Within DFT-r2SCAN, interstitial O near the SiO2 interfaces with the +c and −c polar faces of 4H-SiC (interface model 3) (0.3 Å into the 4H-SiC from interface 1, the Si face, (0001), of 4H-SiC against SiO2, bonded to 2 Si at charge 0, bonded to 2 Si at charge -2) (remark: one site in one model; shallow levels aren't counted; the defect moves or rebonds away from this site; its depth differs with its charge) is found to have a stable charge with the Fermi level at the VBM of 4H-SiC of 0.00 e and a stable charge with the Fermi level at the CBM of 4H-SiC of -2 e.